Simulation summary

- O$_4$PbTi (space group I4$_1$/a): r2SCAN+rVV10 heat of formation -2.1 eV per atom
- CPb$_2$Y$_4$ (space group I4/mmm): r²SCAN incompressibility 69 GPa